Computed values

Crystal & Case & Functional & Remark & Formation energy referenced to gas-phase CH$_4$ and H$_2$ [eV] \\
\hline
C2 on Al/Sc-terminated Al$_3$Sc(111) with 13.8 preadsorbed Al atoms/nm² & surface cell area 1.16 nm² & optB88-vdW//rev-vdW-DF2 & the same calculation in rev-vdW-DF2 missed its lab check on clean surfaces & 3.46 \\